We ran r2SCAN on In3FeLa3Ge2 (P-62m) and found that its electric field gradient Vzz at La is 5.29 ×10²¹ V/m², its lanthanum electric field gradient (EFG) asymmetry parameter is 0.64, its absolute value of eQV_zz/h at the lanthanum nucleus is 26.3 MHz, its highest-frequency La NQR line is 5.40 MHz, its electric field gradient Vzz at Fe is -3.56 ×10²¹ V/m² and its iron electric field gradient (EFG) asymmetry parameter is 0.52.
We ran r2SCAN on RuSm3O7 (Amm2) and found that its electric field gradient Vzz at Ru is 7.47 ×10²¹ V/m², its ruthenium electric field gradient (EFG) asymmetry parameter is 0.02, its absolute value of eQV_zz/h at the ruthenium nucleus is 83.1 MHz and its highest-frequency Ru NQR line is 24.9 MHz.
We ran r2SCAN+rVV10 on BaAgTl2Br5 (Cmc2_1) and found that its electric field gradient Vzz at Ag is 5.90 ×10²¹ V/m², its silver electric field gradient (EFG) asymmetry parameter is 0.05, its electric field gradient Vzz at Ba is 4.55 ×10²¹ V/m², its barium electric field gradient (EFG) asymmetry parameter is 0.43, its absolute value of eQV_zz/h at the barium nucleus is 26.0 MHz and its highest-frequency Ba NQR line is 13.4 MHz.
We ran r2SCAN on Cu3Ta2Ge (P6_3/mmc) and found that its electric field gradient Vzz at Ta is -4.61 ×10²¹ V/m², its tantalum electric field gradient (EFG) asymmetry parameter is 0.00, its absolute value of eQV_zz/h at the tantalum nucleus is 353 MHz, its highest-frequency Ta NQR line is 75.7 MHz, its electric field gradient Vzz at Cu is -2.33 ×10²¹ V/m² and its copper electric field gradient (EFG) asymmetry parameter is 0.58.
When Y2V4Al3C3 (C2/c) is calculated with r2SCAN, the electric field gradient Vzz at Y is 2.89 ×10²¹ V/m² and the yttrium electric field gradient (EFG) asymmetry parameter is 0.88.
We ran r2SCAN on Zn3TaTi4 (P4/mmm) and found that its electric field gradient Vzz at Ta is 15.5 ×10²¹ V/m², its tantalum electric field gradient (EFG) asymmetry parameter is 0.00, its absolute value of eQV_zz/h at the tantalum nucleus is 1187 MHz and its highest-frequency Ta NQR line is 254 MHz.
We ran r2SCAN on BaCu5Ga2 (Immm) and found that its electric field gradient Vzz at Ba is -5.21 ×10²¹ V/m², its barium electric field gradient (EFG) asymmetry parameter is 0.73, its absolute value of eQV_zz/h at the barium nucleus is 29.7 MHz, its highest-frequency Ba NQR line is 16.1 MHz, its electric field gradient Vzz at Ga is -6.69 ×10²¹ V/m² and its gallium electric field gradient (EFG) asymmetry parameter is 0.27.
We ran r2SCAN on Ru5WTa6 (Immm) and found that its electric field gradient Vzz at W is 1.87 ×10²¹ V/m² and its tungsten electric field gradient (EFG) asymmetry parameter is 0.84.
When Ni7Co (P-6m2) is calculated with r2SCAN, the electric field gradient Vzz at Co is -0.46 ×10²¹ V/m², the cobalt electric field gradient (EFG) asymmetry parameter is 0.00, the absolute value of eQV_zz/h at the cobalt nucleus is 4.69 MHz and the highest-frequency Co NQR line is 1.01 MHz.
When RuCaB (P-6m2) is calculated with r2SCAN, the electric field gradient Vzz at Ca is -3.96 ×10²¹ V/m², the calcium electric field gradient (EFG) asymmetry parameter is 0.00, the absolute value of eQV_zz/h at the calcium nucleus is 3.91 MHz, the highest-frequency Ca NQR line is 0.838 MHz, the electric field gradient Vzz at Ru is 6.22 ×10²¹ V/m² and the ruthenium electric field gradient (EFG) asymmetry parameter is 0.00.
We ran r2SCAN on Fe12LaB6 (R-3m) and found that its electric field gradient Vzz at La is -0.89 ×10²¹ V/m², its lanthanum electric field gradient (EFG) asymmetry parameter is 0.00, its absolute value of eQV_zz/h at the lanthanum nucleus is 4.41 MHz, its highest-frequency La NQR line is 0.945 MHz, its electric field gradient Vzz at B is 0.87 ×10²¹ V/m² and its boron electric field gradient (EFG) asymmetry parameter is 0.47.
We ran r2SCAN+U on MoFeSbO6 (P4_2nm) and found that its electric field gradient Vzz at Sb is -9.87 ×10²¹ V/m², its antimony electric field gradient (EFG) asymmetry parameter is 0.72, its absolute value of eQV_zz/h at the antimony nucleus is 130 MHz and its highest-frequency Sb NQR line is 35.9 MHz.
We ran r2SCAN on Ag2BeSnS4 (I-4) and found that its electric field gradient Vzz at Be is 0.012 ×10²¹ V/m², its beryllium electric field gradient (EFG) asymmetry parameter is 0.00, its absolute value of eQV_zz/h at the beryllium nucleus is 0.016 MHz, its highest-frequency Be NQR line is 0.008 MHz, its electric field gradient Vzz at Sn is -1.33 ×10²¹ V/m² and its tin electric field gradient (EFG) asymmetry parameter is 0.00.
We ran r2SCAN on YbB2 (P6/mmm) and found that its electric field gradient Vzz at B is 0.54 ×10²¹ V/m², its boron electric field gradient (EFG) asymmetry parameter is 0.00, its absolute value of eQV_zz/h at the boron nucleus is 0.534 MHz and its highest-frequency B NQR line is 0.267 MHz.
When InMnYSe3 (P2_1/m) is calculated with r2SCAN+rVV10, the electric field gradient Vzz at In is 3.71 ×10²¹ V/m², the indium electric field gradient (EFG) asymmetry parameter is 0.53, the absolute value of eQV_zz/h at the indium nucleus is 69.2 MHz and the highest-frequency In NQR line is 11.3 MHz.
We ran r2SCAN on Dy2O6S (C2/c) and found that its electric field gradient Vzz at S is 1.12 ×10²¹ V/m², its sulfur electric field gradient (EFG) asymmetry parameter is 0.22, its absolute value of eQV_zz/h at the sulfur nucleus is 1.87 MHz and its highest-frequency S NQR line is 0.943 MHz.
When Sc4GeAs2P (P2/m) is calculated with r2SCAN, the electric field gradient Vzz at Ge is 7.77 ×10²¹ V/m², the germanium electric field gradient (EFG) asymmetry parameter is 0.36, the absolute value of eQV_zz/h at the germanium nucleus is 36.8 MHz, the highest-frequency Ge NQR line is 6.07 MHz, the electric field gradient Vzz at P is 0.39 ×10²¹ V/m² and the phosphorus electric field gradient (EFG) asymmetry parameter is 0.10.
We ran r2SCAN+rVV10 on La5Ge2Te2 (Cmce) and found that its electric field gradient Vzz at Ge is 4.70 ×10²¹ V/m², its germanium electric field gradient (EFG) asymmetry parameter is 0.66, its absolute value of eQV_zz/h at the germanium nucleus is 22.3 MHz, its highest-frequency Ge NQR line is 3.58 MHz, its electric field gradient Vzz at Te is -2.26 ×10²¹ V/m² and its tellurium electric field gradient (EFG) asymmetry parameter is 0.77.
We ran r2SCAN on SrBi2Nb2O9 (Cmc21) and found that its electric field gradient Vzz at Sr is -2.89 ×10²¹ V/m², its strontium electric field gradient (EFG) asymmetry parameter is 0.09, its absolute value of eQV_zz/h at the strontium nucleus is 21.3 MHz, its highest-frequency Sr NQR line is 3.55 MHz, its electric field gradient Vzz at Bi is -48.3 ×10²¹ V/m² and its bismuth electric field gradient (EFG) asymmetry parameter is 0.45.
We ran r2SCAN on SnNi6Hf (P4/mmm) and found that its electric field gradient Vzz at Hf is 4.67 ×10²¹ V/m², its hafnium electric field gradient (EFG) asymmetry parameter is 0.00, its absolute value of eQV_zz/h at the hafnium nucleus is 381 MHz, its highest-frequency Hf NQR line is 81.6 MHz, its electric field gradient Vzz at Sn is 0.72 ×10²¹ V/m² and its tin electric field gradient (EFG) asymmetry parameter is 0.00.
We ran r2SCAN+rVV10 on Ca2P (I4/mmm) and found that its electric field gradient Vzz at P is -1.65 ×10²¹ V/m² and its phosphorus electric field gradient (EFG) asymmetry parameter is 0.00.
When ZrInTe (P4/nmm) is calculated with r2SCAN, the electric field gradient Vzz at In is -12.3 ×10²¹ V/m², the indium electric field gradient (EFG) asymmetry parameter is 0.00, the absolute value of eQV_zz/h at the indium nucleus is 230 MHz, the highest-frequency In NQR line is 38.3 MHz, the electric field gradient Vzz at Zr is -3.21 ×10²¹ V/m² and the zirconium electric field gradient (EFG) asymmetry parameter is 0.00.
We ran r2SCAN on Co2ZnSe4 (Fd-3m) and found that its electric field gradient Vzz at Zn is 0.00 ×10²¹ V/m², its electric field gradient Vzz at Co is -2.59 ×10²¹ V/m², its cobalt electric field gradient (EFG) asymmetry parameter is 0.00, its absolute value of eQV_zz/h at the cobalt nucleus is 26.3 MHz, its highest-frequency Co NQR line is 5.64 MHz and its electric field gradient Vzz at Se is 4.15 ×10²¹ V/m².
When SrPdSn (P21/c) is calculated with r2SCAN, the electric field gradient Vzz at Sr is -2.97 ×10²¹ V/m², the strontium electric field gradient (EFG) asymmetry parameter is 0.60, the absolute value of eQV_zz/h at the strontium nucleus is 21.9 MHz, the highest-frequency Sr NQR line is 3.54 MHz, the electric field gradient Vzz at Pd is 11.6 ×10²¹ V/m² and the palladium electric field gradient (EFG) asymmetry parameter is 0.46.